Calculated properties

h-BN was studied in r²SCAN+rVV10, where its formation energy from the elements equals -1.41 eV/atom. In experiments on BN (P63/mmc), the formation enthalpy is -254 kJ/mol (hexagonal (graphite-like)).

Within r²SCAN+rVV10, a disordered solid solution of Pd0.5Pt0.5Te2 (space group No. 164) is found to have a formation energy from the elements of -0.39 eV/atom.

A disordered solid solution of In0.35Ga0.65TaO4 (space group No. 13) was studied in r²SCAN, where its formation energy from the elements equals -2.65 eV/atom.

Within r²SCAN, As1 Cr3 N1 (space group No. 140) is found to have a formation energy from the elements of -0.37 eV/atom.

Within r²SCAN+U, a disordered solid solution of Mn0.75Mg0.25V2O4 (space group No. 88) is found to have a formation energy from the elements of -2.49 eV/atom.

Within r²SCAN+U, a random alloy of CaFe0.25Mg0.75Si2O6 (space group C2/c) is found to have a formation energy from the elements of -3.19 eV/atom.

A disordered solid solution of YNiBi0.514Sb0.486 (space group No. 216) was studied in r²SCAN, where its formation energy from the elements equals -0.87 eV/atom.

A disordered solid solution of Sn0.107Ge0.893S (space group No. 62) was studied in r²SCAN+rVV10, where its formation energy from the elements equals -0.30 eV/atom.

A random alloy of Ti0.75Ta0.25Fe2 (space group P63/mmc) was studied in r²SCAN, where its formation energy from the elements equals -0.17 eV/atom.

A disordered solid solution of Lu0.208In1.792O3 (space group No. 206) was studied in r²SCAN, where its formation energy from the elements equals -2.05 eV/atom.

Ag1 Mn1 O8 P2 (space group No. 12) was studied in r²SCAN, where its formation energy from the elements equals -1.89 eV/atom.

Within r²SCAN+U, a disordered solid solution of Y0.25Lu0.75VO3 (space group No. 62) is found to have a formation energy from the elements of -3.26 eV/atom.